Computed values

Compound	Space group	Method	Remark	Energy of mixing from Mg6S5Se and Mg6S5Te in the C222 structure [meV/atom]
Mg12S10TeSe	C2	PBEsol0	doubtful: it includes the strain energy of another functional's geometry	0.990